Computed values

anatase TiO₂ supercell of 16 formula units with 1 Al substituting for Ti and 1 F for O, most favorable arrangement found, cell and ions relaxed, space group Pm, axes referred to ideal anatase, a ≤ b | DFT (LDA) (remark: the same calculation in r2SCAN+rVV10 missed its lab check) | soft-mode dielectric strength normalised to the sum over all polar phonons (E ∥ c) 0.31